Task: estimate the DFT-PBE result for a neutral Hf-on-Ti antisite in HfTiN2 (space group #123) ((001)-oriented, in-plane biaxial strain of +2%, supercell size 32 atoms).
Answer: density of states within about 0.4 eV of the Fermi level 0.386 states/eV per atom

Task: estimate the DFT-PBEsol result for the (11-20) surface of Ti4C3N (space group #166) (7.6 Å thin film).
Answer: work function 3.91 eV

Task: estimate the PBE+D3(BJ) result for Nb3VSe8 (space group #156).
Answer: lattice constant a 3.399 Å and lattice constant c 24.32 Å

Task: estimate the DFT-r2SCAN result for GaScAl2O6 (space group #14).
Answer: hole mass (harmonic mean over directions) 1.457 m_e

Task: estimate the DFT-r2SCAN result for the (11-20) surface of CdZn4Se5 (space group #160) (6.2 Å thin film).
Answer: ionization potential 5.98 eV

Task: estimate the DFT-r2SCAN result for In2GaAlN4 (space group I-4).
Answer: lattice constant a 4.744 Å and lattice constant c 9.276 Å

Q: What does DFT-r2SCAN give for Ru2GeSi (space group #123)?
A: The lattice constant a is 2.959 Å and the lattice constant c is 5.953 Å.

Q: What does PW91 give for the (001) surface of Ti (space group #225) (6.2 Å thin film)?
A: The calculated band gap is 0.00 eV.
Experimentally, bulk Ti (P63/mmc) has a band gap of 0 eV (a metal, no gap).

Task: estimate the DFT-PBEsol result for VCo3 (space group #139).
Answer: density of states within about 0.2 eV of the Fermi level 1.131 states/eV per atom, mean Fermi velocity 2.364 10⁵ m/s, spin polarisation near the Fermi level -25.76 % and largest spin moment on one atom 0.998 μB

Q: What does PBE+D3(BJ) give for the (10-11) surface of trigonal Te (17.9 Å thin film) (remark: doubtful: it includes the strain energy of another functional's geometry)?
A: The surface energy is 0.78 J/m².

Q: What does DFT-r2SCAN give for the (100) surface of Sc3Al2N5 (space group #12) (17.6 Å thin film)?
A: The calculated band gap is 1.18 eV.

Task: estimate the DFT-PBEsol result for a neutral vacant Pd site in Heusler LiPd2Ga (32 atoms per supercell).
Answer: mean outward shift of the defect site's first shell of neighbours -0.112 Å and largest shift of a host atom 0.176 Å

Task: estimate the DFT-r2SCAN result for SiGe (space group P3m1).
Answer: formation energy 0.02 eV per atom

Task: estimate the DFT-PBEsol result for HfTiN (space group #65).
Answer: density of states within about 0.2 eV of the Fermi level 0.452 states/eV per atom, shear modulus (Hill average) 120.7 GPa and Young's modulus (Hill average) 304.6 GPa

Q: What does PET-OMat-S (machine-learned potential) give for the (10-10) surface of GaSn (space group #194) (11.5 Å thin film)?
A: The surface energy is 0.49 J/m².

Task: estimate the DFT-PBEsol result for Cu substituting for Ni in NiO (space group R-3m) (1 in 14).
Answer: net spin moment of the cell 1 μB and largest spin moment on one atom 1.293 μB

Q: What does r2SCAN+D3(BJ) give for substitutional Sn on the Ti site in 1T-TiSe2 (1/9 substitution)?
A: The substitution energy is 3.28 eV.

Q: What does MACE-MPA-0 (machine-learned potential) give for Pb4S2SeTe (space group #10)?
A: The shear modulus (Hill average) is 21.80 GPa, the Young's modulus (Hill average) is 55.97 GPa, the Poisson's ratio (Hill average) is 0.284, the longitudinal speed of sound in a polycrystal is 3.083 km/s, the transverse speed of sound in a polycrystal is 1.694 km/s and the elastic Debye temperature is 180.8 K.

Q: What does DFT-PBEsol give for the (100) surface of PtNiSi2 (space group Pmn21) (7.0 Å film)?
A: The mean distance to the nearest neighbour is 2.302 Å, the distance between the film's outermost nuclei is 5.276 Å and the shortest distance between two atoms is 2.228 Å.

Task: estimate the DFT (LDA) result for a sheet of BN (space group P-6m2) (3 layers).
Answer: electron affinity 1.79 eV
Experiment gives BN (cubic, F-43m) an electron affinity of -0.3 eV.

Q: What does DFT (LDA) give for the (100) surface of TaRe (space group #65) (11.0 Å thin film)?
A: The surface energy is 3.87 J/m².

Q: What does vdW-DF-C09 give for the (100) surface of LaCuOSe (space group #129) (6.0 Å thin film)?
A: The electron affinity is 2.25 eV.

Q: What does DFT-PBE give for the (001) surface of orthorhombic Ni2Ge (10.9 Å thin film)?
A: The mean distance to the nearest neighbour is 2.393 Å, the distance between the film's outermost nuclei is 9.651 Å and the shortest distance between two atoms is 2.257 Å.

Task: estimate the DFT-PBEsol result for ZrN (space group P63/mmc).
Answer: formation energy -1.60 eV per atom
When ZrN (Fm-3m) is measured, the formation enthalpy is -365.5 kJ/mol (298 K).

Task: estimate the DFT-PBE result for the (010) surface of Pb5S4Te (space group #12) (6.5 Å thin film).
Answer: mean distance to the nearest neighbour 2.765 Å, distance between the film's outermost nuclei 4.898 Å and shortest distance between two atoms 2.541 Å

Task: estimate the HSE06@PBE result for the (010) surface of β-Ga2Se3 (11.7 Å thin film).
Answer: electron affinity 3.78 eV

Task: estimate the MACE-MPA-0+D3(BJ) (machine-learned potential) result for Al3InO6 (space group #7).
Answer: transverse speed of sound in a polycrystal 4.705 km/s and elastic Debye temperature 743.1 K

Task: estimate the DFT-PBEsol result for Ca3Ag3SbPAs (space group P-6).
Answer: highest zone-centre vibration of the computed cell 239.2 cm⁻¹ and energy of mixing from Ca3Ag3P2As and Ca3Ag3Sb2As in the P31m structure 11.81 meV/atom

Q: What does DFT-PBE give for bcc Au?
A: The lattice constant a is 3.304 Å, the density is 18.13 g/cm³, the mean distance to the nearest neighbour is 2.861 Å and the shortest distance between two atoms is 2.861 Å.
Experiment gives Au (ccp, Fm-3m) a density of 19.32 g/cm³ (293 K).

Q: What does DFT-r2SCAN give for the (110) surface of TiCo (space group Pm-3m) (10.4 Å film) (remark: doubtful: it includes the strain energy of another functional's geometry)?
A: The surface energy is 2.24 J/m².

Q: What does DFT (LDA) give for a neutral Ge vacancy (site 2 of 7) in Ge7Si (space group Pmn21) (32-atom cell, Ge-rich) (remark: doubtful: it includes the strain energy of another functional's geometry)?
A: The formation energy is 2.79 eV.

Task: estimate the PET-OMat-S (machine-learned potential) result for PdNiSeTe (space group #156).
Answer: shear modulus (Hill average) 16.25 GPa, Young's modulus (Hill average) 46.28 GPa, elastic constant C11 127.5 GPa, elastic constant C12 88.68 GPa, elastic constant C13 85.78 GPa and elastic constant C33 132.6 GPa